Simulation summary

r2SCAN on r2SCAN+rVV10 geometries gives a free-standing (-111) film of 5 cation layers cut from monoclinic (P21/c) Hf0.5Zr0.5O2 (Hf and Zr in alternate planes, with 6 H2O taken up on each face per 44 Å² cell) (remark: not checked against measurements; some molecules are loosely bound and turn easily; sensitive to the arrangement of H) a magnitude of the difference between its faces' vacuum levels of 0.04 eV. LDA on r2SCAN+rVV10 geometries gives a slab model of the monoclinic ZrO2 (100) surface (P21/c, free-standing, 6 cation layers) (1 HCl adsorbed on each surface per 28 Å² cell) (remark: not checked against measurements; sensitive to the arrangement of H) a magnitude of the difference between its faces' vacuum levels of 0.00 eV. r2SCAN+rVV10 gives a free-standing (100) slab of polar orthorhombic (Pca21) HfO2 with 6 cation layers (polarization along c, NH substituted for O on both surfaces, 2 per surface per 25 Å² cell) (remark: not checked against measurements; sensitive to the arrangement of H) a magnitude of the difference between its faces' vacuum levels of 0.00 eV and a change in ionisation energy from the bare film (from the bulk band edge, mean of both faces) of -2.13 eV.